{"compound": "the gas-phase ion-pair formation e⁻ + IF → I⁺ + F⁻ + e⁻", "method": "CCSD(T)//ωB97X-D3(BJ)", "remark": "not checked against measurements", "thermodynamic threshold energy at 0 K [eV]": 9.62}